Formula, System, Functional, Remark, Result
"gallium zinc oxide (amorphous, 2 Ga per 1 Zn)", "O atom (bonded to 3 Ga; 2.97 Å from the defect) at interstitial H (charge -1; as H on metal; nearest metals Zn at 1.6 Å, Zn at 1.7 Å, Zn at 2.4 Å, Zn at 2.8 Å and Ga at 3.5 Å)", r²SCAN, "not checked against measurements; a learned potential made the glass; usually not the lowest form at this charge; includes a lasting rearrangement of the glass; without the cell's charged background, about 0.2 eV higher per unit of positive charge; with the core hole its sign may differ", O 1s BE shift (initial state only) vs. mean O BE of the defect-free film -0.79 eV; initial-state O 1s core-level shift (CLS) from the same atom's binding energy in the pristine structure -0.16 eV
"amorphous multicomponent oxide with In, Ga and Zn cations in a mole ratio of 5:1:6", "O atom (bonded to 2 In and 1 Ga; to 3 In and 1 Ga without the defect; 1.73 Å from the defect) at interstitial H (charge +1; as a hydroxyl; nearest metals Zn at 2.5 Å, In at 2.6 Å, In at 2.7 Å, In at 3.1 Å and Ga at 3.2 Å)", r²SCAN, "not checked against measurements; a learned potential made the glass; without the cell's charged background, about 0.2 eV higher per unit of positive charge; with the core hole its sign may differ", O 1s BE shift (initial state only) vs. mean O BE of the defect-free film 0.09 eV; initial-state O 1s core-level shift (CLS) from the same atom's binding energy in the pristine structure -0.35 eV
reduced-density amorphous InGaZnO4 (ρ = 4.75 g cm⁻³), "O atom (bonded to 1 Ga and 2 Zn; 3.62 Å from the defect) at an O vacancy (charge +2; the missing O was bonded to 2 Ga and 1 Zn; nearest metals Ga at 2.5 Å, Ga at 2.9 Å, Zn at 3.0 Å, Ga at 3.6 Å and In at 3.8 Å)", r²SCAN, "not checked against measurements; a learned potential made the glass; without the cell's charged background, about 0.2 eV higher per unit of positive charge; with the core hole its sign may differ", O 1s BE shift (initial state only) vs. mean O BE of the defect-free film -0.37 eV; initial-state O 1s core-level shift (CLS) from the same atom's binding energy in the pristine structure 0.42 eV
"amorphous multicomponent oxide with In, Ga and Zn cations in a mole ratio of 1:3:6", O vacancy holding two H (charge +2), r²SCAN, "not checked against measurements; a learned potential made the glass; without the cell's charged background, about 0.2 eV higher per unit of positive charge; with the core hole its sign may differ; some sites aren't minima in HSE06; some sites include a lasting rearrangement of the glass", "mean of 4 per-site averages of the initial-state O 1s XPS binding energy shift for non-hydroxyl oxygen within 4 Å of the defect, with respect to the same atoms in its absence 0.18 eV; initial-state O 1s binding energy shift (averaged over non-hydroxyl O within 4 Å of the defect, relative to the same atoms in the defect-free structure, minimum of 4 sites) 0.15 eV; initial-state ΔE_B(O 1s) (mean for non-hydroxyl O within 4 Å of the defect, referenced to the same atoms in the defect-free cell, highest of 4 sites) 0.20 eV"
"amorphous multicomponent oxide with In, Ga and Zn cations in a mole ratio of 3:1:1", "O atom (bonded to 2 In and 2 Zn; 2.86 Å from the defect) at an O vacancy holding one H (charge -1; as H on metal; the missing O was bonded to 2 In and 1 Zn; nearest metals In at 1.6 Å, In at 2.1 Å, In at 2.2 Å, Zn at 2.6 Å and Zn at 3.1 Å)", r²SCAN, "not checked against measurements; a learned potential made the glass; it may ionize in a larger cell; metals trap two of the electrons, and in HSE06 such forms are almost never as stable as charge +1; without the cell's charged background, about 0.2 eV higher per unit of positive charge; with the core hole its sign may differ", O 1s BE shift (initial state only) vs. mean O BE of the defect-free film 0.63 eV; initial-state O 1s core-level shift (CLS) from the same atom's binding energy in the pristine structure 0.10 eV
"amorphous multicomponent oxide with In, Ga and Zn cations in a mole ratio of 3:2:1", "O atom (bonded to 1 In, 1 Ga and 1 Zn; 3.28 Å from the defect) at an O vacancy holding two H (charge 0; as two H on metals; the missing O was bonded to 2 In and 1 Zn; nearest metals In at 2.0 Å, Zn at 2.3 Å, In at 2.4 Å, Ga at 2.8 Å and Ga at 3.4 Å)", r²SCAN, not checked against measurements; a learned potential made the glass; with the core hole its sign may differ, O 1s BE shift (initial state only) vs. mean O BE of the defect-free film -0.20 eV; initial-state O 1s core-level shift (CLS) from the same atom's binding energy in the pristine structure 0.20 eV
"amorphous multicomponent oxide with In, Ga and Zn cations in a mole ratio of 1:3:2", "O atom (bonded to 1 In, 1 Ga and 1 Zn; 3.02 Å from the defect) at an O vacancy (charge 0; the missing O was bonded to 1 In, 1 Ga and 2 Zn; nearest metals Ga at 1.4 Å, Zn at 1.4 Å, In at 2.5 Å, Zn at 2.7 Å and Zn at 3.4 Å)", r²SCAN, not checked against measurements; a learned potential made the glass; with the core hole its sign may differ, O 1s BE shift (initial state only) vs. mean O BE of the defect-free film -0.08 eV; initial-state O 1s core-level shift (CLS) from the same atom's binding energy in the pristine structure 0.12 eV
"indium gallium oxide (amorphous, 1 In per 2 Ga)", "O atom (bonded to 2 In and 2 Ga; 2.78 Å from the defect) at an O vacancy (charge +2; the missing O was bonded to 2 In and 2 Ga; nearest metals In at 2.1 Å, Ga at 2.4 Å, Ga at 2.5 Å, In at 2.5 Å and Ga at 3.6 Å)", r²SCAN, "not checked against measurements; a learned potential made the glass; without the cell's charged background, about 0.2 eV higher per unit of positive charge; with the core hole its sign may differ", O 1s BE shift (initial state only) vs. mean O BE of the defect-free film 0.07 eV; initial-state O 1s core-level shift (CLS) from the same atom's binding energy in the pristine structure 0.23 eV
amorphous In-Ga-Zn oxide (In:Ga:Zn = 2:1:1), "O atom (bonded to 2 In and 1 Ga; 3.74 Å from the defect) at interstitial H (charge -1; as a hydroxyl; nearest metals Ga at 2.3 Å, Zn at 2.5 Å, In at 2.7 Å, In at 2.8 Å and Zn at 2.8 Å)", r²SCAN, "not checked against measurements; a learned potential made the glass; it may ionize in a larger cell; metals trap two of the electrons, and in HSE06 such forms are almost never as stable as charge +1; includes a lasting rearrangement of the glass; without the cell's charged background, about 0.2 eV higher per unit of positive charge; with the core hole its sign may differ", O 1s BE shift (initial state only) vs. mean O BE of the defect-free film 0.26 eV; initial-state O 1s core-level shift (CLS) from the same atom's binding energy in the pristine structure 0.27 eV
amorphous In-Ga-Zn oxide (In:Ga:Zn = 1:2:1), "O atom (bonded to 1 In and 2 Ga; 2.42 Å from the defect) at interstitial H (charge -1; as H on metal; nearest metals Zn at 1.6 Å, In at 2.2 Å, Ga at 2.2 Å, Ga at 3.3 Å and Zn at 3.6 Å)", r²SCAN, "not checked against measurements; a learned potential made the glass; usually not the lowest form at this charge; includes a lasting rearrangement of the glass; without the cell's charged background, about 0.2 eV higher per unit of positive charge; with the core hole its sign may differ", O 1s BE shift (initial state only) vs. mean O BE of the defect-free film -0.18 eV; initial-state O 1s core-level shift (CLS) from the same atom's binding energy in the pristine structure -0.09 eV
"amorphous multicomponent oxide with In, Ga and Zn cations in a mole ratio of 4:1:1", "O atom (bonded to 2 In and 1 Ga; to 3 In and 1 Ga without the defect; 2.18 Å from the defect) at an O vacancy holding one H (charge +1; as H on metal; the missing O was bonded to 2 In, 1 Ga and 1 Zn; nearest metals In at 2.1 Å, Ga at 2.1 Å, In at 2.2 Å, Zn at 2.4 Å and Zn at 3.4 Å)", r²SCAN, "not checked against measurements; a learned potential made the glass; without the cell's charged background, about 0.2 eV higher per unit of positive charge; with the core hole its sign may differ", O 1s BE shift (initial state only) vs. mean O BE of the defect-free film 0.22 eV; initial-state O 1s core-level shift (CLS) from the same atom's binding energy in the pristine structure 0.69 eV
"amorphous multicomponent oxide with In, Ga and Zn cations in a mole ratio of 1:1:2", "O atom (bonded to 1 In, 1 Ga and 2 Zn; 3.06 Å from the defect) at interstitial H (charge -1; as H on metal; nearest metals In at 1.8 Å, In at 2.0 Å, In at 2.9 Å, Zn at 3.0 Å and Zn at 3.0 Å)", r²SCAN, "not checked against measurements; a learned potential made the glass; usually not the lowest form at this charge; includes a lasting rearrangement of the glass; without the cell's charged background, about 0.2 eV higher per unit of positive charge; with the core hole its sign may differ", O 1s BE shift (initial state only) vs. mean O BE of the defect-free film 0.32 eV; initial-state O 1s core-level shift (CLS) from the same atom's binding energy in the pristine structure 0.06 eV
"indium zinc oxide (amorphous, 1 In per 1 Zn)", "O atom (bonded to 2 In and 1 Zn; 3.65 Å from the defect) at interstitial H (charge -1; as a hydroxyl; nearest metals In at 2.6 Å, Zn at 2.6 Å, In at 2.6 Å, Zn at 2.7 Å and In at 2.9 Å)", r²SCAN, "not checked against measurements; a learned potential made the glass; it may ionize in a larger cell; metals trap two of the electrons, and in HSE06 such forms are almost never as stable as charge +1; without the cell's charged background, about 0.2 eV higher per unit of positive charge; with the core hole its sign may differ", O 1s BE shift (initial state only) vs. mean O BE of the defect-free film -0.46 eV; initial-state O 1s core-level shift (CLS) from the same atom's binding energy in the pristine structure -0.14 eV
"amorphous multicomponent oxide with In, Ga and Zn cations in a mole ratio of 4:2:3", "O atom (bonded to 1 In, 1 Ga and 1 Zn; 3.19 Å from the defect) at an O vacancy holding one H (charge +1; as H on metal; the missing O was bonded to 2 In and 1 Zn; nearest metals In at 2.0 Å, Zn at 2.1 Å, In at 2.1 Å, Ga at 3.5 Å and In at 3.5 Å)", r²SCAN, "not checked against measurements; a learned potential made the glass; without the cell's charged background, about 0.2 eV higher per unit of positive charge; with the core hole its sign may differ", O 1s BE shift (initial state only) vs. mean O BE of the defect-free film -0.12 eV; initial-state O 1s core-level shift (CLS) from the same atom's binding energy in the pristine structure 0.13 eV
"indium gallium oxide (amorphous, 1 In per 5 Ga)", "O atom (bonded to 3 Ga; 3.68 Å from the defect) at interstitial H (charge -1; as a hydroxyl; nearest metals Ga at 2.5 Å, Ga at 2.5 Å, Ga at 2.7 Å, Ga at 3.0 Å and Ga at 3.1 Å)", r²SCAN, "not checked against measurements; a learned potential made the glass; metals trap two of the electrons, and in HSE06 such forms are almost never as stable as charge +1; includes a lasting rearrangement of the glass; without the cell's charged background, about 0.2 eV higher per unit of positive charge; with the core hole its sign may differ", O 1s BE shift (initial state only) vs. mean O BE of the defect-free film -0.13 eV; initial-state O 1s core-level shift (CLS) from the same atom's binding energy in the pristine structure -0.05 eV
"indium gallium oxide (amorphous, 1 In per 1 Ga)", "O atom (bonded to 3 In and 1 Ga; 2.97 Å from the defect) at an O vacancy (charge 0; the missing O was bonded to 1 In and 2 Ga; nearest metals Ga at 1.4 Å, Ga at 1.6 Å, In at 2.6 Å, In at 3.8 Å and In at 3.9 Å)", r²SCAN, not checked against measurements; a learned potential made the glass; with the core hole its sign may differ, O 1s BE shift (initial state only) vs. mean O BE of the defect-free film -0.29 eV; initial-state O 1s core-level shift (CLS) from the same atom's binding energy in the pristine structure -0.10 eV
amorphous In-Ga oxide (In:Ga = 3:1), "O atom (bonded to 4 In; 3.38 Å from the defect) at interstitial H (charge -1; as H on metal; nearest metals In at 1.8 Å, In at 2.2 Å, In at 2.5 Å, In at 3.0 Å and In at 3.1 Å)", r²SCAN, "not checked against measurements; a learned potential made the glass; usually not the lowest form at this charge; without the cell's charged background, about 0.2 eV higher per unit of positive charge; with the core hole its sign may differ", O 1s BE shift (initial state only) vs. mean O BE of the defect-free film 0.40 eV; initial-state O 1s core-level shift (CLS) from the same atom's binding energy in the pristine structure -0.01 eV
"indium zinc oxide (amorphous, 2 In per 1 Zn)", "O atom (bonded to 2 In and 1 Zn; 2.61 Å from the defect) at interstitial H (charge +1; as a hydroxyl; nearest metals Zn at 2.7 Å, In at 2.7 Å, In at 2.9 Å, Zn at 3.0 Å and In at 3.2 Å)", r²SCAN, "not checked against measurements; a learned potential made the glass; without the cell's charged background, about 0.2 eV higher per unit of positive charge; with the core hole its sign may differ", O 1s BE shift (initial state only) vs. mean O BE of the defect-free film 0.07 eV; initial-state O 1s core-level shift (CLS) from the same atom's binding energy in the pristine structure -0.01 eV
amorphous In-Zn oxide (In:Zn = 1:3), "O atom (bonded to 4 Zn; 2.86 Å from the defect) at interstitial H (charge -1; as H on metal; nearest metals Zn at 1.7 Å, Zn at 1.8 Å, In at 2.7 Å, Zn at 2.7 Å and Zn at 2.9 Å)", r²SCAN, "not checked against measurements; a learned potential made the glass; usually not the lowest form at this charge; without the cell's charged background, about 0.2 eV higher per unit of positive charge; with the core hole its sign may differ", O 1s BE shift (initial state only) vs. mean O BE of the defect-free film -0.10 eV; initial-state O 1s core-level shift (CLS) from the same atom's binding energy in the pristine structure -0.07 eV
amorphous In-Ga-Zn oxide (In:Ga:Zn = 2:2:1), "O atom (bonded to 2 Ga and 1 Zn; to 1 In, 2 Ga and 1 Zn without the defect; 2.79 Å from the defect) at interstitial H (charge -1; as a hydroxyl; nearest metals In at 2.5 Å, Zn at 2.5 Å, In at 2.9 Å, Zn at 3.0 Å and In at 3.2 Å)", r²SCAN, "not checked against measurements; a learned potential made the glass; metals trap two of the electrons, and in HSE06 such forms are almost never as stable as charge +1; includes a lasting rearrangement of the glass; without the cell's charged background, about 0.2 eV higher per unit of positive charge; with the core hole its sign may differ", O 1s BE shift (initial state only) vs. mean O BE of the defect-free film -0.63 eV; initial-state O 1s core-level shift (CLS) from the same atom's binding energy in the pristine structure -0.23 eV
"amorphous multicomponent oxide with In, Ga and Zn cations in a mole ratio of 1:1:4", "O atom (bonded to 1 Ga and 2 Zn; 2.91 Å from the defect) at an O vacancy holding two H (charge +2; as one H on metal and a hydroxyl; the missing O was bonded to 2 Ga and 1 Zn; nearest metals Ga at 1.8 Å, Zn at 1.9 Å, Ga at 2.0 Å, Ga at 3.2 Å and Ga at 3.4 Å)", r²SCAN, "not checked against measurements; a learned potential made the glass; without the cell's charged background, about 0.2 eV higher per unit of positive charge; with the core hole its sign may differ", O 1s BE shift (initial state only) vs. mean O BE of the defect-free film -0.02 eV; initial-state O 1s core-level shift (CLS) from the same atom's binding energy in the pristine structure 0.32 eV